Simulation summary

At the r2SCAN meta-GGA level, Ca8Ir2Pd in Cm, no. 8 shows a Ca 3d PDOS at E_F (states/eV/Ca atom) of 0.45, an Ir 5d PDOS at E_F (states/eV/Ir atom) of 0.24 and a Pd 4d PDOS at E_F (states/eV/Pd atom) of 0.10. According to r2SCAN meta-GGA, NbV3Ru4 in P4/mmm has a shortest V–Ru distance of 2.48 Å and a shortest Nb–Ru distance of 2.89 Å. At the r2SCAN meta-GGA level, Gd-155 Moessbauer spectrometry of GdMgAg2 in Fm-3m, no. 225 shows an isomer shift δ at the Gd site referred to a source embedded in SmPd3 of 0.37 mm/s, a Gd quadrupole coupling constant of -0.44 mm/s, a zz component of the Gd electric-field-gradient tensor in its principal axis system of -0.99 ×10²¹ V/m² and a η_Q(Gd) of 0.00. According to r2SCAN meta-GGA, CaSc2In9 in P4/mmm has a plasma frequency of 5.54 eV, an rms electron group velocity at E_F of 7.58 ×10⁵ m/s, a resistivity–mean free path product (ρλ) of 13.1 ×10⁻¹⁶ Ω m², a plasma frequency along the direction where it is lowest of 5.53 eV, a plasma frequency along the direction where it is highest of 5.58 eV and a ρλ product along the best axis of 13.1 ×10⁻¹⁶ Ω m². According to r2SCAN meta-GGA, TaCoRu in P63/mmc has a ρλ product along the least favorable axis of 13.9 ×10⁻¹⁶ Ω m². According to r2SCAN+rVV10, HPO3 in P21/c, no. 14 has an electron band mass of 0.57 m_e. According to r2SCAN+rVV10, La4Sb2PSe in P2/m, no. 10 has a 5d-projected electron count per La site in the occupied bands of 2.0, a 4f-projected electron count per La site in the occupied bands of 0.2, a centroid of the occupied La 4f PDOS (E_F = 0) of -1.98 eV, a 5s-projected electron count per Sb site in the occupied bands of 1.5, a centroid of the occupied Sb 5s PDOS (E_F = 0) of -8.96 eV and a 5p-projected electron count per Sb site in the occupied bands of 3.7. According to r2SCAN+rVV10, CaAgScTe3 in P21/m, no. 11 has an energy separation ΔE to the next valence band of 0.14 eV. According to r2SCAN meta-GGA, YMg11Cu in C2/m, no. 12 has a ρλ product along the least favorable axis of 21.4 ×10⁻¹⁶ Ω m². According to r2SCAN meta-GGA, AuSn in Fm-3m, no. 225 has a λ_dip (reflectance) of 660 nm and a reflectance at the dip of 77 %. According to r2SCAN meta-GGA, ZnP in P-1, no. 2 has a V/N of 18.2 Å³ per atom. According to r2SCAN meta-GGA, EuAgP in P63/mmc has an absorption cross section per unit volume of a small sphere in water from 400 to 700 nm of 7.9 μm²/μm³ and an absorption cross section per unit volume of a small sphere in water from 700 to 1350 nm of 3.4 μm²/μm³.